{"compound": "Bi(HSO4)3", "space_group": "P63", "method": "DFT (r2SCAN)", "occupation n_6s per Bi atom": 1.9, "DOS-weighted average of E − E_VBM over occupied Bi 6s states [eV]": -7.94, "occupation n_6p per Bi atom": 1.1, "DOS-weighted average of E − E_VBM over occupied Bi 6p states [eV]": -5.59, "occupation n_1s per H atom": 0.4, "DOS-weighted average of E − E_VBM over occupied H 1s states [eV]": -8.24}
{"compound": "Ac4MgCr3O12", "space_group": "P-1", "method": "r2SCAN+U", "occupation n_3d per Cr atom": 4.0, "DOS-weighted average of E − E_VBM over occupied Cr 3d states [eV]": -2.76, "occupation n_6d per Ac atom": 1.1, "DOS-weighted average of E − E_VBM over occupied Ac 6d states [eV]": -3.54, "occupation n_5f per Ac atom": 0.4, "DOS-weighted average of E − E_VBM over occupied Ac 5f states [eV]": -3.11}
{"compound": "K5Cs2O2Br3", "space_group": "I4/mmm, tetragonal", "method": "r2SCAN+rVV10", "NN K–O separation [angstrom]": 2.59, "NN Cs–O separation [angstrom]": 2.72, "NN K–Br separation [angstrom]": 3.44}
{"compound": "CdY6Si2S14", "space_group": "P3, trigonal", "method": "DFT (r2SCAN)", "me* (DOS) [m0]": 1.4, "NC (300 K) [cm⁻³]": 4.1e+19, "energy separation between the two lowest conduction bands [eV]": 0.42, "effective mass (holes) [m0]": 3.0, "density-of-states mass md* for holes [m0]": 5.5, "effective density of states at the valence band edge at room temperature [cm⁻³]": 3.2e+20}
{"compound": "YAg2ScSe4", "space_group": "P2/m", "method": "DFT (r2SCAN)", "average QTAIM atomic volume of Ag [Å3]": 19.7, "average QTAIM atomic volume of Y [Å3]": 14.9, "average QTAIM atomic volume of Sc [Å3]": 11.2, "average QTAIM atomic volume of Se [Å3]": 29.9}
{"compound": "NpRbCl5", "space_group": "C2/c, monoclinic", "method": "r2SCAN+rVV10", "VB1–VB2 splitting in the spin channel of the VBM [eV]": 0.21}
{"compound": "Ba3Ca2As4", "space_group": "C2/m", "method": "r2SCAN+rVV10", "occupation n_5p per Ba atom": 6.0, "band center ε_5p − EF of occupied Ba states [eV]": -13.43, "occupation n_4s per As atom": 1.8, "band center ε_4s − EF of occupied As states [eV]": -9.51, "occupation n_4p per As atom": 4.7, "band center ε_4p − EF of occupied As states [eV]": -1.45}
{"compound": "AuRhF6", "space_group": "C2/m", "method": "r2SCAN+rVV10", "Vzz at the Rh nucleus [×10²¹ V/m²]": 7.31, "quadrupole asymmetry parameter for rhodium": 0.92}
{"compound": "TcKRbCl6", "space_group": "P-31c, trigonal", "method": "r2SCAN+rVV10", "VB1–VB2 splitting in the spin channel of the VBM [eV]": 0.00}
{"compound": "Bi4InLa2", "space_group": "P-4m2, tetragonal", "method": "r2SCAN+rVV10", "interband contribution to ε2 at 0.5 eV": 31, "interband contribution to ε2 at 0.75 eV": 16, "interband contribution to ε2 at 1 eV": 15, "interband contribution to ε2 at 1.25 eV": 16, "interband contribution to ε2 at 1.5 eV": 16, "interband contribution to ε2 at 2 eV": 20}
{"compound": "AgTlNa2Br6", "space_group": "R3, rhombohedral", "method": "r2SCAN+rVV10", "me* (DOS) [m0]": 0.48, "NC (300 K) [cm⁻³]": 8.3e+18, "energy separation between the two lowest conduction bands [eV]": 4.17, "effective mass (holes) [m0]": 1.7, "density-of-states mass md* for holes [m0]": 5.3, "effective density of states at the valence band edge at room temperature [cm⁻³]": 3.1e+20}
{"compound": "ScTlK2Br6", "space_group": "R3, rhombohedral", "method": "r2SCAN+rVV10", "mean Bader effective charge QB of K [e]": 0.86, "mean Bader effective charge QB of Tl [e]": 0.69, "mean Bader effective charge QB of Sc [e]": 1.93, "mean Bader effective charge QB of Br [e]": -0.73}
{"compound": "Zn2Ni3", "space_group": "Fdd2, orthorhombic", "method": "DFT (r2SCAN)", "Ni 3d PDOS at EF (states/eV/Ni atom)": 0.77, "Zn 3d PDOS at EF (states/eV/Zn atom)": 0.014}
{"compound": "MgZn10In", "space_group": "Pmmm", "method": "DFT (r2SCAN)", "reflectivity for light of wavelength 450 nm [%]": 83, "reflectivity for light of wavelength 550 nm [%]": 80, "reflectivity for light of wavelength 633 nm [%]": 80, "reflectivity for light of wavelength 650 nm [%]": 80}
{"compound": "C10H10Cd2N4O10", "space_group": "P2_1/c, monoclinic", "method": "r2SCAN+rVV10", "NN Cd–N separation [angstrom]": 2.26}
{"compound": "antiperovskite NiMn3N", "method": "DFT (r2SCAN)", "magnitude of e²qQ/h at the Ni site [MHz]": 3.50, "highest Ni NQR frequency [MHz]": 1.75, "Vzz at the N nucleus [×10²¹ V/m²]": -0.41, "quadrupole asymmetry parameter for nitrogen": 0.00, "magnitude of e²qQ/h at the N site [MHz]": 0.203, "highest N NQR frequency [MHz]": 0.152}
{"compound": "UPbK2O6", "space_group": "Fm-3m, cubic", "method": "r2SCAN shifted to the HSE06 gap", "direct optical absorption onset E_onset at 10 μm⁻¹ [eV]": 3.47, "direct contribution to the absorption coefficient at 589 nm [per μm]": 0.00, "ideal solar conversion efficiency of a 0.5 micron thick PV cell without phonon-assisted absorption [%]": 2.9}
{"compound": "MoNb8", "space_group": "I4/mmm, tetragonal", "method": "DFT (r2SCAN)", "interband contribution to ε2 at 0.5 eV": 75, "interband contribution to ε2 at 0.75 eV": 22, "interband contribution to ε2 at 1 eV": 14, "interband contribution to ε2 at 1.25 eV": 16, "interband contribution to ε2 at 1.5 eV": 17, "interband contribution to ε2 at 2 eV": 22}
{"compound": "Ti4SnSb", "space_group": "I4mm", "method": "DFT (r2SCAN)", "resistivity–mean free path product along the worst axis [×10⁻¹⁶ Ω m²]": 33.0}
{"compound": "PaCoLiO4", "space_group": "Imma, orthorhombic", "method": "r2SCAN+U", "me* along b [m0]": 4.0, "effective mass of electrons along the crystallographic a axis [m0]": 33}
{"compound": "CaTi4Se8", "space_group": "R-3m", "method": "hybrid DFT (HSE06)", "largest absolute integrated magnetization in any Ti atomic sphere [Bohr magnetons]": 0.78}
{"compound": "PdMnTlCl6", "space_group": "P1, triclinic", "method": "r2SCAN+U+rVV10", "Vzz at the Tl nucleus [×10²¹ V/m²]": -9.34, "quadrupole asymmetry parameter for thallium": 0.92, "Vzz at the Mn nucleus [×10²¹ V/m²]": -0.95, "quadrupole asymmetry parameter for manganese": 0.71, "magnitude of e²qQ/h at the Mn site [MHz]": 7.56, "highest Mn NQR frequency [MHz]": 2.10}
{"compound": "Cu6BiO8Br", "space_group": "Fm-3m, cubic", "method": "r2SCAN+U", "ΔHf [eV per atom]": -0.90}
{"compound": "Ir8YSr3", "space_group": "R3m, rhombohedral", "method": "DFT (r2SCAN)", "remark": "metallic, and in good metals electrons carry most of the heat", "bulk-to-shear modulus ratio": 2.95, "longitudinal sound velocity [km/s]": 4.22, "S-wave velocity VS [km/s]": 2.04, "vm [km/s]": 2.29, "ΘD [K]": 257, "minimum lattice contribution to the thermal conductivity [W/(m K)]": 0.66}